Simulation summary

InCl (space group Cmcm, orthorhombic); r2SCAN+rVV10; valence-band density-of-states effective mass: 0.72 mₑ; effective DOS N$_{v}$ (T = 300 K): 1.5e+19 cm^-3; energy separation ΔE to the next valence band: 1.95 eV
Bi5O7I (space group C2/m); r2SCAN+rVV10; valence-band density-of-states effective mass: 6.7 mₑ; effective DOS N$_{v}$ (T = 300 K): 4.4e+20 cm^-3; energy separation ΔE to the next valence band: 0.05 eV
Ta$_{2}$VSe$_{2}$S$_{4}$ (space group Cm, monoclinic); r2SCAN+rVV10; valence-band density-of-states effective mass: 6.9 mₑ; effective DOS N$_{v}$ (T = 300 K): 4.5e+20 cm^-3; E(VB) − E(VB−1) in the spin channel of the valence-band maximum: 0.01 eV
Re$_{3}$Se$_{4}$Cl (space group P$\bar{1}$, triclinic); r2SCAN+rVV10; valence-band density-of-states effective mass: 1.3 mₑ; effective DOS N$_{v}$ (T = 300 K): 3.6e+19 cm^-3; energy separation ΔE to the next valence band: 0.03 eV
TmPaS$_{4}$ (space group P2/m, monoclinic); r2SCAN+rVV10; valence-band density-of-states effective mass: 1.7 mₑ; effective DOS N$_{v}$ (T = 300 K): 5.7e+19 cm^-3; energy separation ΔE to the next valence band: 0.50 eV
LiICl$_{6}$ (space group C2/m, monoclinic); r2SCAN+rVV10; valence-band density-of-states effective mass: 6.7 mₑ; effective DOS N$_{v}$ (T = 300 K): 4.4e+20 cm^-3; energy separation ΔE to the next valence band: 0.26 eV
AlOBr (space group Pca2$_{1}$, orthorhombic); r2SCAN+rVV10; valence-band density-of-states effective mass: 2.6 mₑ; effective DOS N$_{v}$ (T = 300 K): 1.1e+20 cm^-3; energy separation ΔE to the next valence band: 0.00 eV
TiNF (space group Pmmn, orthorhombic); r2SCAN+rVV10; valence-band density-of-states effective mass: 1.5 mₑ; effective DOS N$_{v}$ (T = 300 K): 4.4e+19 cm^-3; energy separation ΔE to the next valence band: 1.34 eV
FePtCl6 (space group C2/c); r2SCAN+U+rVV10; valence-band density-of-states effective mass: 25 mₑ; effective DOS N$_{v}$ (T = 300 K): 3.1e+21 cm^-3; E(VB) − E(VB−1) in the spin channel of the valence-band maximum: 0.47 eV
AlTeBr (space group P21/c); r2SCAN+rVV10; valence-band density-of-states effective mass: 1.3 mₑ; effective DOS N$_{v}$ (T = 300 K): 3.7e+19 cm^-3; energy separation ΔE to the next valence band: 0.03 eV
TbErI$_{6}$ (space group C2, monoclinic); r2SCAN+rVV10; valence-band density-of-states effective mass: 2.3 mₑ; effective DOS N$_{v}$ (T = 300 K): 9e+19 cm^-3; energy separation ΔE to the next valence band: 0.00 eV
Zn2Br3Cl (space group Pmm2); r2SCAN+rVV10; valence-band density-of-states effective mass: 5.3 mₑ; effective DOS N$_{v}$ (T = 300 K): 3e+20 cm^-3; energy separation ΔE to the next valence band: 0.03 eV
Cu$_{2}$TiS$_{3}$ (space group P2$_{1}$/m, monoclinic); r2SCAN+rVV10; valence-band density-of-states effective mass: 3.3 mₑ; effective DOS N$_{v}$ (T = 300 K): 1.5e+20 cm^-3; energy separation ΔE to the next valence band: 0.24 eV
GdSeI (space group Pmmn, orthorhombic); r2SCAN+rVV10; valence-band density-of-states effective mass: 1.6 mₑ; effective DOS N$_{v}$ (T = 300 K): 5.2e+19 cm^-3; E(VB) − E(VB−1) in the spin channel of the valence-band maximum: 0.00 eV
ordered Sn$_{0.5}$Ge$_{0.5}$S$_{2}$ (space group C2/m, monoclinic); r2SCAN+rVV10; valence-band density-of-states effective mass: 3.3 mₑ; effective DOS N$_{v}$ (T = 300 K): 1.5e+20 cm^-3; energy separation ΔE to the next valence band: 0.05 eV
LiH2SeI (space group Pmma); r2SCAN+rVV10; valence-band density-of-states effective mass: 2.0 mₑ; effective DOS N$_{v}$ (T = 300 K): 7.1e+19 cm^-3; energy separation ΔE to the next valence band: 0.00 eV
ScB$_{12}$H$_{12}$ (space group C2/c, monoclinic); r2SCAN; valence-band density-of-states effective mass: 11 mₑ; effective DOS N$_{v}$ (T = 300 K): 9e+20 cm^-3
CuZnCl3 (space group C2/m); r2SCAN+rVV10; valence-band density-of-states effective mass: 7.3 mₑ; effective DOS N$_{v}$ (T = 300 K): 5e+20 cm^-3; energy separation ΔE to the next valence band: 0.08 eV
FeVSe2 (space group P21/c); r2SCAN+rVV10; valence-band density-of-states effective mass: 2.1 mₑ; effective DOS N$_{v}$ (T = 300 K): 7.5e+19 cm^-3; E(VB) − E(VB−1) in the spin channel of the valence-band maximum: 0.25 eV
In2Te5(II) (space group C2/c); r2SCAN+rVV10; valence-band density-of-states effective mass: 1.7 mₑ; effective DOS N$_{v}$ (T = 300 K): 5.4e+19 cm^-3; energy separation ΔE to the next valence band: 0.00 eV
CuC3N7H4 (space group P-1); r2SCAN+rVV10; valence-band density-of-states effective mass: 4.5 mₑ; effective DOS N$_{v}$ (T = 300 K): 2.4e+20 cm^-3; E(VB) − E(VB−1) in the spin channel of the valence-band maximum: 0.03 eV
Pt$_{2}$SnS$_{6}$ (space group C2/m, monoclinic); r2SCAN+rVV10; valence-band density-of-states effective mass: 3.5 mₑ; effective DOS N$_{v}$ (T = 300 K): 1.6e+20 cm^-3; energy separation ΔE to the next valence band: 0.16 eV
GeS (space group Imm2, orthorhombic); r2SCAN+rVV10; valence-band density-of-states effective mass: 1.4 mₑ; effective DOS N$_{v}$ (T = 300 K): 4.3e+19 cm^-3; energy separation ΔE to the next valence band: 1.39 eV
V6O5F19 (space group Cm); r2SCAN+U+rVV10; valence-band density-of-states effective mass: 7.6 mₑ; effective DOS N$_{v}$ (T = 300 K): 5.2e+20 cm^-3; E(VB) − E(VB−1) in the spin channel of the valence-band maximum: 1.50 eV
Rh$_{2}$TeSCl$_{2}$ (space group Cm, monoclinic); r2SCAN+rVV10; valence-band density-of-states effective mass: 3.4 mₑ; effective DOS N$_{v}$ (T = 300 K): 1.6e+20 cm^-3; energy separation ΔE to the next valence band: 0.37 eV
LiHgAsCl$_{6}$ (space group C2, monoclinic); r2SCAN+rVV10; valence-band density-of-states effective mass: 5.0 mₑ; effective DOS N$_{v}$ (T = 300 K): 2.8e+20 cm^-3; energy separation ΔE to the next valence band: 0.53 eV
Pb$_{6}$O$_{4}$(BO$_{3}$)(NO$_{3}$) (space group Pmmn, orthorhombic); r2SCAN+rVV10; valence-band density-of-states effective mass: 8.4 mₑ; effective DOS N$_{v}$ (T = 300 K): 6.1e+20 cm^-3; energy separation ΔE to the next valence band: 0.00 eV
TlFeO2Br2 (space group No. 25); r2SCAN+U+rVV10; valence-band density-of-states effective mass: 4.8 mₑ; effective DOS N$_{v}$ (T = 300 K): 2.6e+20 cm^-3; E(VB) − E(VB−1) in the spin channel of the valence-band maximum: 0.00 eV
TlPbO$_{2}$Br (space group P2$_{1}$/m, monoclinic); r2SCAN+rVV10; valence-band density-of-states effective mass: 3.0 mₑ; effective DOS N$_{v}$ (T = 300 K): 1.3e+20 cm^-3; energy separation ΔE to the next valence band: 0.44 eV
KNH$_{2}$SeO$_{3}$ (space group P2$_{1}$/c, monoclinic); r2SCAN+rVV10; valence-band density-of-states effective mass: 17 mₑ; effective DOS N$_{v}$ (T = 300 K): 1.8e+21 cm^-3; energy separation ΔE to the next valence band: 0.00 eV
NbSe$_{2}$Br$_{2}$ (space group C2/m, monoclinic); r2SCAN+rVV10; valence-band density-of-states effective mass: 3.4 mₑ; effective DOS N$_{v}$ (T = 300 K): 1.6e+20 cm^-3; energy separation ΔE to the next valence band: 0.79 eV
SrGe$_{5}$Br$_{12}$ (space group C2/m, monoclinic); r2SCAN+rVV10; valence-band density-of-states effective mass: 6.6 mₑ; effective DOS N$_{v}$ (T = 300 K): 4.3e+20 cm^-3; energy separation ΔE to the next valence band: 0.01 eV